Calculated properties

Within rev-vdW-DF2, cyclo-C(O)CCH₂CHCHCHCHCH adsorbed on Rh(100) (remark: this method missed its lab check) is found to have a ΔE_form with H₂O, CH₄ and H₂ gases as the energy reference of 7.33 eV. Rh(Me-amd)(CO) adsorbed on Si-terminated MnP-type RhSi(011) (axes b < a < c) precovered with 15.2 Si per nm² (1.58 nm² cell, Me-amd: N,N'-dimethylacetamidinate) was studied in optB88-vdW//rev-vdW-DF2 (remark: the same calculation in rev-vdW-DF2 missed its lab check on clean surfaces; the surface itself rearranges; an adsorbed state may be short-lived), where its energy of formation from Rh(s), CH₄(g), NH₃(g), H₂O(g) and H₂(g) equals 2.99 eV and its adsorption energy penalty vs. the clean surface (positive = weaker binding) equals -0.69 eV.